| Compound | System | Method | Remark | ¹⁷O quadrupole coupling C_Q (eQV_zz/h) [MHz] | Electric field gradient asymmetry parameter |
|---|---|---|---|---|---|
| amorphous InGaZnO4 of low density (5.53 g/cm³) | O atom (bonded to 2 In and 2 Ga; 3.17 Å from the defect) at an O vacancy (charge 0; the missing O was bonded to 2 In and 1 Zn; nearest metals In at 1.6 Å, In at 1.9 Å, Zn at 3.4 Å, Zn at 3.4 Å and Zn at 3.5 Å) | r2SCAN meta-GGA | such values missed their lab check; a learned potential made the glass; the sign means little, as η is near 1 | 2.45 | 0.93 |